Simulation summary

Crystal, Symmetry, Functional, Shear modulus (VRH average) [GPa], Polycrystalline Young's modulus (Hill) [GPa], Isotropic Poisson ratio (VRH), Polycrystalline longitudinal elastic wave velocity v_l [km/s], Transverse elastic wave velocity in the polycrystal [km/s]
magnesium indium telluride, No. 40, DFT-PBEsol, 12.72, 32.49, 0.277, 2.805, 1.558